DFT (PBEsol) run on Ba2SiS4 (barium thiosilicate) [P21/m], neutral S_Si, relative to the pure elements, supercell of 28 atoms finished: defect formation energy = 4.08 eV
DFT-LDA run on BiLa6Sb3Te2 [P-1], neutral V_Te, relative to the pure elements, supercell of 36 atoms (remark: doubtful: it includes the strain energy of another functional's geometry) finished: defect formation energy = 4.41 eV
r2SCAN meta-GGA run on Ni5Pd2Pt2 [C2/m], (100) surface, slab thickness = 10.4 Å finished: magnetic moment per atom = 0.61 μB/atom
optB88-vdW run on BaGa2Ge2 [Cmcm], (110) surface, slab thickness = 12.2 Å (remark: doubtful: it includes the strain energy of another functional's geometry) finished: surface energy σ = 0.81 J/m^2
SevenNet-0 (machine-learned potential) run on In3La3Rh2 [P-62m] finished: cell volume per atom = 26.1 Å^3/atom
PET-OMAD-S (machine-learned potential) run on C5Ta4V5W [P3m1] finished: K0 = 234 GPa
rigid-ion Morse (force field) run on GeO8SiSnZr [I-4m2] finished: polycrystalline shear modulus in the Voigt-Reuss-Hill approximation = 71.84 GPa, aggregate Young's modulus Y (VRH) = 194.7 GPa, c11 = 402.6 GPa, c12 = 159.7 GPa, c13 = 128.5 GPa, c33 = 379.8 GPa
r2SCAN meta-GGA run on K3AgH4 [Imm2] finished: E_form = -0.16 eV/atom
DFT-LDA run on Al (aluminum) [P31m] (remark: doubtful) finished: electronic DOS in a window of about ±0.4 eV centered on the Fermi energy = 0.457 states/eV per atom
HISS run on C14 TaCo2 [P63/mmc] (remark: doubtful: the cell isn't fully relaxed) finished: electronic DOS in a window of about ±0.4 eV centered on the Fermi energy = 0.463 states/eV per atom, degree of spin polarisation around EF = -0.20 %, largest single-site spin moment (m_max) = 2.141 μ_B
BEEF-vdW run on Cu4Pt [I4/mmm] finished: calculated band-gap energy = 0.00 eV
r2SCAN+SOC run on AlMo [P4/nmm], (100) surface, slab thickness = 6.4 Å finished: WF = 3.99 eV